Simulation summary

crystal, space group, method, ΔH_f [eV per atom]
ScAlF6, No. 148, r2SCAN meta-GGA, -4.1